DFT results

crystal; symmetry; system; theory; remark; result
ThCr2Si2-type Rh₂BaAs₂; -; -; r²SCAN; -; average DOS within approximately ±0.2 eV of the Fermi level 0.671 states/eV per atom
NbZrN2; P-6m2; -; GGA-PBEsol; -; volume 11.0 Å³ per atom
TiMoN2; P-3m1; neutral Ti vacancy, 36-atom cell; r²SCAN; -; "average displacement of first-nearest-neighbor atoms away from the defect site 0.103 angstrom; maximum host-atom displacement 0.160 angstrom"
Ta2NbGe3Si3; C2; (001) surface, 13.3 Å film; GGA-PBE; -; average DOS within approximately ±0.2 eV of the Fermi level 0.505 states/eV per atom
CaBGeP; -; slab cut parallel to the (100) plane, about 8 Å thick (on the ordered crystal's own axes); r²SCAN; -; WF 3.73 eV
Pb₂Au₃CuZr₃; P6̄2m; -; optB88-vdW; -; calculated band-gap energy 0.00 eV
ordered In₀.₄Ga₀.₆Sb; P1; neutral gallium vacancy (VGa) (site 2 of 3), 30-atom cell; GGA-PBE; doubtful: the moment doesn't fit the electron count, so bands are partly filled on this k-mesh; "total spin moment ms of the cell 1.162 μB; maximum local spin moment 0.083 μB"
Bi₂Pt₃S₂; I2₁3; -; revPBE; -; average DOS within approximately ±0.4 eV of the Fermi level 0.245 states/eV per atom